1. Ge2As2O5 (P-3m1), on the lattice of Ge2V2O5: vdW-DF mean density of states in a window of roughly ±0.2 eV centred on E_F 0.859 states/eV per atom
2. La2BiAlO6 (C2/m): r2SCAN mean atomic volume 14 Å^3/atom
3. CuPt-ordered GaInP2 (R3m), (10-10) in-plane biaxial strain of -2.4%: PBE mean atomic volume 23 Å^3/atom
4. tetragonal NbFeSr2O6 (P4/mmm): r2SCAN mean density of states in a window of roughly ±0.2 eV centred on E_F 0.139 states/eV per atom, spin polarisation near the Fermi level -49.53 %, highest spin magnetic moment among all atomic sites 4.017 μ_B
5. hcp Ag, (0001) in-plane biaxial strain of +0.75%: PBE strain component in the direction normal to (0001) -0.610 %
6. trigonal AlBNAs (P3m1): PET-OMat-S (machine-learned potential) (remark: doubtful: it includes the strain energy of another functional's geometry) E_form 0.1 eV per atom
7. Cr3Si-type Nb3Sb: SevenNet-l3i5 (machine-learned potential) E_form -0.3 eV per atom
8. trigonal TaNb2CN2 (P3m1): MACE-MPA-0 (machine-learned potential) E_form -0.8 eV per atom
9. MnP-type NiGe, (001) in-plane biaxial strain of +1%: PBE mean density of states in a window of roughly ±0.2 eV centred on E_F 0.288 states/eV per atom
10. rhombohedral Al6GaP7 (R3m): MACE-MPA-0+D3(BJ) (machine-learned potential) (remark: without LO-TO splitting) highest phonon wavenumber at q = 0 (without LO–TO splitting) 462 cm-1
11. monoclinic Cd2SeTe (P2): LDA (remark: doubtful: the gap is so narrow that the bands may be crossed or inverted) computed E_gap 0.0 eV
12. rhombohedral Sb2Se3 (R-3m): vdW-DF2 (remark: doubtful: the gap is so narrow that the bands may be crossed or inverted) computed minimum direct energy gap 0.116 eV [measured: Sb2Se3 (orthorhombic, Pnma): smallest direct gap 1.17 eV (298 K)]
13. tetragonal Sc2MgO4 (I4/mmm): r²SCAN+rVV10 electron band mass 0.81 m_e
14. C49 TiSi2, (010) in-plane biaxial strain of +1%: vdW-DF-C09 mean density of states in a window of roughly ±0.2 eV centred on E_F 0.276 states/eV per atom
15. orthorhombic LiCsO (Cmcm): PBE0@PBE computed minimum direct energy gap 3.748 eV
16. rhombohedral BiNbLi2O6 (R-3): PBEsol electron band mass 0.70 m_e